DFT results

TlScSe₂ in R-3m, rhombohedral (carriers: electrons) was studied in a model fitted to full electron-phonon transport (PBEsol, on bands fitted to HSE06's, with spin-orbit coupling), where its highest direction-averaged electron power factor (PF), modelled by a fit to full matrix elements equals 7.9 μW/(cm K²).
a Sb₂SiO₅(1 0 0) slab in C2/c, monoclinic was studied in r2SCAN+rVV10, where its surface formation energy equals 0.6 J/m^2.
Cs2BiSb in P21/c was studied in r2SCAN+rVV10, where its formation energy per atom equals -0.6 eV per atom.
Within r²SCAN, PdIBr in P4₂/n, tetragonal is found to have a density ρ of 4.69 g/cm³, a ΔE vs. competing phases of 41 meV per atom and a cohesive energy of 2.56 eV per atom.